When the (11-20) Al₂CS surface (space group R-3m, no. 166) (4.8 Å thick) is calculated with rev-vdW-DF2, the surface formation energy is 1.86 J/m².
We ran PBEsol on Ti₅Ni₂PdSi₈ (space group Pm, no. 6) and found that its ρ_calc is 5.155 g/cm³, its average nearest-neighbor distance ⟨dNN⟩ is 2.422 Å, its unit-cell parameter a is 6.248 Å, its b-axis lattice constant is 3.685 Å, its unit cell dimension c is 9.660 Å and its lattice angle β of the conventional cell is 94.92 degrees.
When Mn₄Sb₃As (space group P-6m2, no. 187) is calculated with r2SCAN, the electronic DOS in a window of about ±0.4 eV centered on the Fermi energy is 0.418 states/eV per atom, the degree of spin polarisation around EF is 6.91 % and the largest single-site spin moment (m_max) is 3.683 μB.
When the (010) FeB-type YNi surface (4.1 Å thick) is calculated with PBE (remark: doubtful), the electronic DOS in a window of about ±0.2 eV centered on the Fermi energy is 0.529 states/eV per atom.
When the (100) WMo₂ surface (space group Fmmm, no. 69) (7.8 Å thick) is calculated with PBEsol, the work function Φ is 4.19 eV.
We ran PBEsol on a sheet of Sb₄S₃Te₃ (remark: doubtful) and found that its conduction band minimum below the vacuum level is 4.96 eV.
When a neutral O vacancy defect (site 1 of 6) in MgCd₂Zn₃O₆ (space group Cm, no. 8) (pure-element reservoirs, 36-atom supercell) is calculated with r2SCAN, the E_f is 2.59 eV.
We ran PBE on a Bi dopant on a Cd site in ZnCdTe₂ (space group P-4m2, no. 115) (25% Bi-doped) (remark: doubtful) and found that its total magnetic moment per cell is 0.372 μB and its largest single-site spin moment (m_max) is 0.079 μB.
When a Cl dopant on a S site (site 1 of 2) in CsAg₃S₂ (space group C2/m, no. 12) (1 out of 12) is calculated with PBEsol, the computed HOMO-LUMO gap is 0.000 eV.
When KMgAs (space group Pmmn, no. 59) (ε_biaxial = -3%, strain plane (100) in the ordered-cell basis) is calculated with PBE0, the computed maximum gap around the Fermi energy is 2.597 eV and the computed HOMO-LUMO gap is 2.597 eV.
When a sheet of AlGaN2 is calculated with HSE06 (remark: doubtful: it includes the strain energy of another functional's geometry), the alloy formation energy referenced to the corresponding AlN and GaN sheets is 2.887 meV/atom.
We ran MACE-MPA-0 (machine-learned potential) on Cs₂Pb₂Sn₂O₇ (space group P-3, no. 147) and found that its elastic tensor component C44 is 6.89 GPa, its Poisson's ratio (Hill) is 0.299, its polycrystalline longitudinal elastic wave velocity vl is 2.727 km s⁻¹, its S-wave velocity of the polycrystalline material is 1.461 km s⁻¹ and its elastic Debye temperature θD is 167.6 K.
When HfGe2 (space group Cmcm) is calculated with PBEsol, the electronic DOS in a window of about ±0.4 eV centered on the Fermi energy is 0.288 states/eV per atom.
We ran PBEsol on a neutral Ge vacancy in a sheet of SnGeC2 (32-atom cell) and found that its largest single-site spin moment (m_max) is 0.334 μB.
When a (11-20) film of Ga2AlP2Sb (about 8 Å thick (on the ordered crystal's own axes)) is calculated with HSE06@PBE, the ionisation energy is 5.35 eV.
When a neutral C vacancy defect (site 3 of 4) in SnSi₅C₆ (space group R3, no. 146) (24-atom simulation cell) is calculated with PBEsol0, the computed maximum gap around the Fermi energy is 1.706 eV and the computed HOMO-LUMO gap is 0.000 eV.
We ran PBEsol on ScTiC₂ (space group R-3m, no. 166) and found that its unit-cell parameter a is 3.136 Å and its unit cell dimension c is 15.57 Å.
When BaCa₂As₂ (space group Cmc2₁, no. 36) is calculated with SevenNet-l3i5 (machine-learned potential), the mean atomic volume is 31.7 Å³ per atom.
We ran PBE on Ga₂Al₃P₄As (space group R3m, no. 160) and found that its mean atomic volume is 21.4 Å³ per atom.
When a Sn dopant on an Al site (next to 6 Al and 6 Ta) in Ta₂HfAlC₂ (space group P-6m2, no. 187) (1 out of 6) is calculated with PET-MAD-S 1.6 (machine-learned potential), the ΔE_sub is 0.54 eV.
We ran PBE on a sheet of Sc₄SeTe₅ and found that its unit-cell parameter a is 3.874 Å, its b-axis lattice constant is 14.84 Å, its average nearest-neighbor distance ⟨dNN⟩ is 2.812 Å, its geometric thickness (center to center of the outermost atoms) is 7.441 Å and its mean Te–neighbor distance (3 nearest neighbors) is 2.914 Å.
When an Au dopant on a Zn site (site 2 of 2) in Zn₂InAl₃O₈ (space group Cm, no. 8) (1 out of 4) is calculated with HSE06, the computed HOMO-LUMO gap is 1.509 eV, the total magnetic moment per cell is 1 μB and the largest single-site spin moment (m_max) is 0.309 μB.
We ran HSE06@PBE on the (100) Tl₂AlInSe₄ surface (space group I-42m, no. 121) (12.0 Å thick) and found that its conduction band minimum below the vacuum level is 4.83 eV.
We ran HSE06@PBE on the (11-20) surface of Ca2Zn2S3Se (space group P3m1) (6.3 Å film) and found that its ionisation energy is 5.97 eV.
We ran MACE-MPA-0+D3(BJ) (machine-learned potential) on MoSeTe (space group R3m) (remark: without LO-TO splitting) and found that its highest-frequency Γ mode without LO–TO splitting is 298 cm^-1.
We ran PET-OMAD-S (machine-learned potential) on PdAuAl₄ (space group R-3m, no. 166) and found that its heat of formation is -0.53 eV per atom.
When a sheet of HfMoS₄ (space group Pm, no. 6) (1-layer) is calculated with PBE+D3(BJ), the electronic DOS in a window of about ±0.2 eV centered on the Fermi energy is 0.507 states/eV per atom.
We ran PBE on a Cd dopant on an Al site in InGaAlN₃ (space group P3m1, no. 156) (1 out of 4) and found that its unit-cell parameter a is 3.336 Å, its unit cell dimension c is 8.217 Å, its average bond length at the dopant site (4 nearest neighbors) is 2.232 Å and its ΔV/V (per-atom volumes) is 3.475 %.
We ran SevenNet-0 (machine-learned potential) on Sn4As3P (space group Pm-3m) and found that its mean atomic volume is 24.0 Å³ per atom.
We ran PET-MAD-S 1.6 (machine-learned potential) on a neutral Nb vacancy defect (next to 4 C and 2 N) in Nb₂CN (space group Pmm2, no. 25) (pure-element reservoirs, 32-atom supercell) and found that its E_f is 5.12 eV.
We ran r2SCAN on a P dopant on a N site in rock-salt HfN (1 out of 16) and found that its electronic DOS in a window of about ±0.4 eV centered on the Fermi energy is 0.285 states/eV per atom.
When the (100) surface of SnSi2CGe2 (space group Imm2) (5.6 Å film) is calculated with PBEsol, the work function Φ is 4.80 eV.